Q: What does BLYP give for a (11-20) slab of trigonal HfTiNbN₃ [P3m1, #156] (9.3 Å film)?
A: The work function Φ is 2.54 eV.

Task: estimate the LDA result for tetragonal ordered SnTe₀.₅Se₀.₅ [P4/mmm, #123].
Answer: average volume per atom 28.6 Å3/atom

Q: What does HSE03 give for substitutional bismuth on the tellurium site (BiTe) in tetragonal Hg₄S₂SeTe [I-42m, #121] (1 in 4) (remark: doubtful: the moment doesn't fit the electron count, so bands are partly filled on this k-mesh)?
A: The calculated HOMO-LUMO energy gap ΔEHL is 0.000 eV, the net spin magnetisation per cell is 0.750 μB and the largest local spin magnetic moment μ_spin is 0.220 μB.

Task: estimate the HSE06 result for FeNi5B6 [Amm2].
Answer: DOS near EF (about ±0.4 eV) 0.187 states/eV per atom, spin polarization around the Fermi energy 6.84 % and largest local spin magnetic moment μ_spin 2.292 μB

Q: What does PBEsol+DMFT give for substitutional cobalt on the titanium site (CoTi) in L12 TiPd₃ (1 in 8)?
A: The largest paramagnetic-state d-shell local moment at long times is 1.938 μB and the instantaneous d-shell moment (maximum over sites) is 1.996 μB.

Q: What does HSE06 give for substitutional gallium on the silicon site (GaSi) in hexagonal La₃CuSiS₇ [P6₃, #173] (1 in 4)?
A: The calculated largest gap near EF is 2.642 eV and the calculated HOMO-LUMO energy gap ΔEHL is 0.000 eV.

Q: What does r2SCAN+rVV10 give for clinopyroxene CaMnSi₂O₆ (remark: not the ground state)?
A: The largest local spin magnetic moment μ_spin is 4.358 μB.

Q: What does SevenNet-l3i5 (machine-learned potential) give for substitutional oxygen on the nitrogen site (ON) (site 4 of 5) in orthorhombic HfZr₆C₂N₅ [Imm2, #44] (1 in 10)?
A: The substitutional energy is -1.54 eV.